Simulation summary

Al3AsSe3 (space group R3m) | PET-OMat-S (machine-learned potential) | E_f -0.1 eV atom⁻¹